First-principles data

| compound | space group | theory | result |
|---|---|---|---|
| Ba2GeO2Te2 | #11 | r2SCAN+rVV10 | energy of formation -1.97 eV per atom |
| Cs3BaGe2Cl9 | P-3m1 | r2SCAN + SOC | valence spin splitting 0.00 meV; valence spin splitting coefficient α 0.00 eV Å; conduction split off energy 0.19 eV; conduction spin splitting 0.00 meV; conduction spin splitting coefficient α 0.00 eV Å |